| Compound | Space group | System | Method | Remark | Result |
|---|---|---|---|---|---|
| AlP (F-43m) at a substitutional Se doping level of 3.8×10²⁰ cm⁻³ (P-site dopant fraction x = 1.56%) | - | periodic dopants in charge state q = 0, undoped lattice parameters from r2SCAN, w/o SOC | r²SCAN | not checked against measurements | number of free electrons per dopant 1 |
| amorphous In-Ga-Zn oxide (In:Ga:Zn = 3:1:2) | - | In atom (bonded to 6 O; 2.69 Å from the defect) at interstitial H (charge -1; as a hydroxyl; nearest metals Ga at 2.3 Å, Zn at 2.6 Å, In at 2.7 Å, Ga at 2.8 Å and In at 2.8 Å) | HSE06 on r2SCAN geometries | such values missed their lab check, which had only other elements; a learned potential made the glass; it may ionize in a larger cell; metals trap two of the electrons, and in HSE06 such forms are almost never as stable as charge +1 | quadrupole coupling C_Q of ¹¹⁵In -223 MHz |
| uncovered GaN(10-10) | - | band of the antisymmetric C-H stretch of CH3 bonded to N (mixed with the symmetric C-H stretch of CH3 bonded to N; the 3rd highest in wavenumber of 3 such; one mode per cell) at the reacting site after the step Hf(NMe2)4 → Hf(NMe2)3* + NMe2*, 1.0 nm² surface cell | GGA-PBEsol | not checked against measurements; the product may have lower forms; rough, from few k-points | infrared intensity (per cell, summed over both in-plane directions) 15 km/mol |
| Ga-Zn-O in the amorphous phase (Ga:Zn at. ratio 1:2) | - | O atom (bonded to 3 Zn; 3.74 Å from the defect) at interstitial H (charge -1; as a hydroxyl; nearest metals Ga at 2.4 Å, Zn at 2.4 Å, Zn at 2.5 Å, Zn at 2.6 Å and Zn at 2.7 Å) | r²SCAN | such values missed their lab check; a learned potential made the glass; metals trap two of the electrons, and in HSE06 such forms are almost never as stable as charge +1 | quadrupole coupling C_Q of ¹⁷O 4.64 MHz; field-gradient asymmetry η 0.35 |
| amorphous In-Ga-Zn oxide (In:Ga:Zn = 3:2:1) | - | O atom (bonded to 4 In; 2.63 Å from the defect) at an O vacancy holding two H (charge 0; as two H on metals; the missing O was bonded to 3 In and 1 Ga; nearest metals In at 2.1 Å, Ga at 2.2 Å, In at 2.4 Å, In at 2.4 Å and Ga at 3.7 Å) | r²SCAN | such values missed their lab check; a learned potential made the glass; the sign means little, as η is near 1 | quadrupole coupling C_Q of ¹⁷O 1.84 MHz; field-gradient asymmetry η 0.98 |
| gas-phase abstraction Pt(CH3)2(cod) + Br → Pt(cyclo[CH2CH2CHCHCH2CHCHCH])(CH3)2 + HBr | - | cod: 1,5-cyclooctadiene | transition-state theory with Eckart tunneling on ωB97M-V//ωB97X-D3(BJ) | not checked against measurements | log10 of the reaction probability per collision (100 °C, high-pressure limit) -3.8; log10 of the reaction probability per collision (200 °C, high-pressure limit) -3.5; log10 of the reaction probability per collision (300 °C, high-pressure limit) -3.3; log10 of the reaction probability per collision (400 °C, high-pressure limit) -3.1 |
| the transition state for diffusion of H into the Si-terminated Mo3Si(110) surface | - | the most weakly bound atom of an adsorbed layer of 10.3 H atoms/nm² (7 per cell), with the others left on the surface, between its most stable site up to 2.15 Å deep and that 2.15 to 4.3 Å deep | rev-vdW-DF2 | - | height of H above the clean surface's top atoms -2.75 Å; distance from H to the nearest Si 1.68 Å; distance from H to the nearest Mo 1.74 Å; distance from H to the nearest other H of the layer 4.13 Å; Bader charge of H -0.59 e |
| Ge-I | - | C at a substitutional site next to C at a substitutional site (CGe–CGe), μ_tot(q = 0) = 0 μB, μ_tot(q = -1) = 1 μB | HISS | a lower electronic state was found; the pair isn't bound at some charges; one vibration describes it poorly; such values missed their lab check | Huang Rhys factor (charge 0, from the geometry of charge -1) 14; effective phonon energy (charge 0, along the 0/-1 configuration coordinate) 50 meV; effective phonon energy (charge -1, along the 0/-1 configuration coordinate) 16 meV |
| 4-atom niobium nucleus on the surface of monolayer MoSe2 | - | lowest-energy structure lying parallel to the surface | r2SCAN+rVV10 | - | shortest Nb-Nb distance within the cluster 2.26 Å; shortest distance to a surface Se atom 2.54 Å; net Bader charge on the cluster 1.41 e; net Hirshfeld spin moment on the cluster 1.1 μB; adhesion energy against the free cluster frozen in this shape (positive if bound) 3.89 eV |
| TiN | Fm-3m | ordered alloy with Ta substituting for 1 of 8 Ti atoms, neutral Ti7TaN8 cell of symmetry Fm-3m, in tension along [100], other stresses relaxed | r²SCAN | - | true tensile stress (at 1% tensile strain) 5.40 GPa; true tensile stress (at 2.5% tensile strain) 12.6 GPa; true tensile stress (at 5% tensile strain) 21.9 GPa; true tensile stress (at 7.5% tensile strain) 28.6 GPa; true tensile stress (at 10% tensile strain) 32.5 GPa; true tensile stress (at 12.5% tensile strain) 33.8 GPa |
| monoclinic (P21/c) HfO2 with Ca on 6.25% of the cation sites and Nb on 12.5% of the cation sites | - | stress-free, one quasi-random Hf26Nb4Ca2O64 cell | r2SCAN+rVV10 | not checked against measurements | mean optical permittivity 4.74 |
| amorphous Ga-Zn oxide (Ga:Zn = 5:1) | - | O atom (bonded to 3 Ga; 2.50 Å from the defect) at interstitial H (charge +1; as a hydroxyl; nearest metals Ga at 2.4 Å, Ga at 2.4 Å, Ga at 2.4 Å, Ga at 2.5 Å and Ga at 2.9 Å) | r²SCAN | such values missed their lab check; a learned potential made the glass | quadrupole coupling C_Q of ¹⁷O 6.27 MHz; field-gradient asymmetry η 0.40 |
| amorphous SiO_x (x = 1.5) in a supercell of composition Si44O66 | - | reaction Si-O + HCl → Si-Cl + H-O of one molecule with one Si-O bond, for the bond with the lowest-energy transition state found | PBE0-D3(BJ) on r2SCAN+rVV10 geometries | barely checked against measurements; the glass is a bond-switching model; probably about 0.2 eV too low, to judge by coupled cluster on molecules | activation barrier (from the molecule's lowest state beside the bond) 0.62 eV |
| gaseous SbO | - | name: antimony monoxide | binary-encounter-Bethe (BEB) theory on G0W0 levels//ωB97X-D3(BJ) | not checked against measurements | total electron-impact ionization cross section at 8 eV 0.00427 Å²; total electron-impact ionization cross section at 10 eV 0.282 Å²; total electron-impact ionization cross section at 12 eV 0.688 Å²; total electron-impact ionization cross section at 15 eV 1.70 Å²; total electron-impact ionization cross section at 20 eV 3.15 Å²; total electron-impact ionization cross section at 30 eV 4.95 Å² |
| H-terminated Si(110) with an additional 3.2 H per nm² | - | recoil ejection of H from the surface, outward normal impulse on an outermost hydrogen atom bound to 1 surface silicon atom, recoil energy 4.327 eV, one trajectory in a 1.25 nm² simulation cell at 0 K | r2SCAN molecular dynamics | - | magnetic moment within the H's atomic spheres (at 1.93 fs) 0.00 μB; magnetic moment within the H's atomic spheres (at 4.21 fs) 0.00 μB; magnetic moment within the H's atomic spheres (at 7.22 fs) 0.27 μB; magnetic moment within the H's atomic spheres (at 11.19 fs) 0.33 μB; magnetic moment within the H's atomic spheres (at 17.86 fs) 0.37 μB |
| zinc-blende SiGe | F-43m | Au on Si's site, an ordered alloy, charge +1, spin 1, about C1 symmetry, nucleus: Si with 4 Ge at 2.38 to 2.42 Å, 3.98 Å from the atom with the most spin | r2SCAN on HSE06 geometries | the ground state is unsure | net spin on the atom (in its Voronoi cell) 0.027 electrons |
| Ge-N cleavage by F⁻(aq) in GeF3-NHGe(OH)3 (oxidized Ge nitride surface, cluster model) | - | microsolvated by 3 extra waters, 1 mol/L etchant, associative route, not the most favorable path found | ωB97M-V/C-PCM//B3LYP-D4 | this method missed its lab check | Gibbs energy barrier at 25 °C (largest rise from the reactants or any minimum reached first) 46.8 kJ/mol |
| atomic H on tetragonal-phase MoSi2(112), Si termination, precovered by 4.8 H per nm² | - | supercell area of 1.65 nm² | r2SCAN+rVV10//rev-vdW-DF2 | the same calculation in rev-vdW-DF2 missed its lab check on clean surfaces | formation energy (against H2(g)) -0.35 eV |
| monoclinic ZrO2 | P2_1/c | Zr-site Ge next to O-site C (GeZr–CO), charge +4, at a 3-fold site of O, C1 symmetry, local vibrational mode: the highest of 3, mainly a stretch of O-C | r²SCAN | - | share of the mode's kinetic energy (on the defect's C) 0.65; share of the mode's kinetic energy (on an O 1.26 Å from the defect's C) 0.34 |
| gaseous Sn(hmds)(OH) | - | name: (bis(trimethylsilyl)amido)(hydroxo)tin | ωB97M-V//ωB97X-D3(BJ) | - | Sn 5p share of the extra electron's orbital in the relaxed anion 89 %; root-mean-square radius of the extra electron's orbital in the relaxed anion 2.1 Å |
| atomic F on mixed-terminated (Al/Rh) RhAl(110) precovered with 5.9 Al(CH3) species per nm² | - | supercell area of 1.01 nm² | r2SCAN+rVV10//rev-vdW-DF2 | the same calculation in rev-vdW-DF2 missed its lab check on clean surfaces; the surface itself rearranges | adsorption energy (negative if bound) -4.91 eV; change in adsorption energy from the clean surface (positive if weaker) -0.36 eV |
| gaseous MnCp(CO)(SMe2) | - | name: carbonyl(cyclopentadienyl)(dimethyl sulfide)manganese | PBE0-D3(BJ)//ωB97X-D3(BJ) | not checked against measurements; a ground state's spin is unsure | adiabatic ionization energy 5.59 eV; adiabatic electron affinity (the anion is in loosely held pieces) 0.38 eV; anion vertical detachment energy (the anion is in loosely held pieces) 1.16 eV |
| transition state in the aqueous cleavage of the W-N bond of WO2(OH)-NHWO2OH (a cluster model of the oxidised surface of a nitride of W) by OH⁻ | - | 3 further explicit waters, etchant at 1 mol/L, hydrolysis; at this point: W-N breaks | B3LYP-D4/C-PCM | - | W-N distance (bond to the leaving group) 3.393 Å; magnitude of the imaginary frequency 93 cm-1 |
| reaction Ir(acac)(CO)2* + O* → Ir(CH3C(O)CC(CH3)O)(CO)2* + OH* on Ir(111) precovered with 7.4 O per nm² | - | 1.61 nm² cell, acac: acetylacetonate | harmonic transition-state theory on rev-vdW-DF2 | this method missed its lab check on clean surfaces' barriers; the barrier may be far too high, as the path may not begin at the reactant's lowest pose; may be too fast, as any rise to the separated fragments isn't counted | log10 of the forward rate constant in s⁻¹ (200 °C, per site at unit coverages) -8.7; log10 of the forward rate constant in s⁻¹ (300 °C, per site at unit coverages) -5.2; log10 of the forward rate constant in s⁻¹ (400 °C, per site at unit coverages) -2.7 |
| amorphous In-Ga-Zn-O (In:Ga:Zn = 5:1:6) | - | O atom (bonded to 4 In; 3.43 Å from the defect) at interstitial H (charge -1; as a hydroxyl; nearest metals In at 2.7 Å, Zn at 2.7 Å, Ga at 2.8 Å, Zn at 2.8 Å and Zn at 3.3 Å) | HSE06 on r2SCAN geometries | such values missed their lab check; a learned potential made the glass; it may ionize in a larger cell; metals trap two of the electrons, and in HSE06 such forms are almost never as stable as charge +1; the sign means little, as η is near 1 | quadrupole coupling C_Q of ¹⁷O 2.37 MHz |
| aminated m-HfO2(001) carrying 3.8 μ2-NH2 and 3.8 μ2-OH per nm² | - | band of the bend of OH bonded to two Hf (the higher in wavenumber of 2 such; one mode per cell) at the reacting site after the step N-H* + SiMe3(NMe2) → N-SiMe3* + HNMe2, 1.1 nm² surface cell | GGA-PBEsol | such values missed their lab check in r2SCAN+rVV10; the product may have lower forms | harmonic wavenumber 1222 cm-1 |
| SiO2 | - | recoiling Si atom, α-quartz structure, bonded to 4 O, 180-atom cell at 0 K, kicked about 3° off [10-10], 50° from pointing at a bonded neighbour, on a line that passes 1.0 Å from the O atom 4.0 Å ahead, one trajectory after a recoil of 61.6 eV | r2SCAN molecular dynamics | may depend on what counts as a vacant site | number of vacant O sites left 0.00; number of vacant Si sites left 1 |
| amorphous In-Ga-Zn-O (In:Ga:Zn = 2:1:3) | - | In atom (with a share of the trapped electrons; neighbours O at 2.20, 2.23, 2.26 and 2.45 Å; nearest metal Zn at 2.65 Å; 3.23 Å from the defect) at interstitial H (charge -1; as a hydroxyl; nearest metals Zn at 2.5 Å, Zn at 2.6 Å, In at 2.8 Å, Ga at 3.0 Å and In at 3.2 Å) | LAK on r2SCAN geometries | such values missed their lab check, which had only other elements; a learned potential made the glass; it may ionize in a larger cell; metals trap two of the electrons, and in HSE06 such forms are almost never as stable as charge +1; includes a lasting rearrangement of the glass | quadrupole coupling C_Q of ¹¹⁵In -311 MHz; field-gradient asymmetry η 0.39 |
| reaction Al(CH3CH(CH2)CH3)3* → Al(CH3CH(CH2)CH3)2* + CH3CH(CH2)CH3* on Al-terminated NiAl(100) | - | - | harmonic transition-state theory on RPBE//rev-vdW-DF2 | - | log10 of the backward rate constant in s⁻¹ (300 °C, per site at unit coverages) 0.8; log10 of the reaction probability per collision from the gas (300 °C) -7.6 |
| Ni3Si | Pm-3m | Ir diffusing by the vacancy mechanism, Ni-site substitutional–vacancy pair, vacancy also on the Ni site | r²SCAN | this method missed its lab check | activation energy of diffusion at a fixed vacancy concentration 1.27 eV |
| HfZrO4 | Pc | missing O atom next to Hf-site W (VO–WHf), polar orthorhombic phase, Hf and Zr in alternate (001) planes, charge -1, spin 1/2, on the O site with 1 Hf and 2 Zr at a mean 2.11 Å, about C1 symmetry, nucleus: Zr with 6 O at 2.15 to 2.40 Å and 1 W at 2.81 Å, 2.81 Å from the atom with the most spin | r2SCAN on HSE06 geometries | this charge is never the stable one; the ground state is unsure | net spin on the atom (in its Voronoi cell) -0.028 electrons |
| an O vacancy holding one H in amorphous In-W oxide (In:W = 14:1) | - | - | HSE06 | a learned potential made the glass; not checked against measurements; only 4 of 12 sites gave a value; in r2SCAN it would probably ionise first at some sites | standard deviation over sites of the lowest single-hop barrier (charge +1, the O about the H rearrange) 0.17 eV |